According to r2SCAN+rVV10, the reaction HfCp2Me2 → C12H15Hf* + H* (by C-H scission; HfCp2Me2 = bis(cyclopentadienyl)dimethylhafnium) at a full inhibitor layer of butanal (bound by butanal → C4H7O* + ½ H2; 3.8 per nm²), less one molecule per cell, on clean ruthenium (0001) surface (1.57 nm² supercell) (remark: not checked against measurements; an unconfirmed saddle) has a ΔE_TS (vs. separated reactants) of -0.70 eV, an energy barrier with respect to the adsorbed state of 0.31 eV and a shift of the transition-state energy by the inhibitor, inhibited less uninhibited surface, each at its best site of 0.68 eV.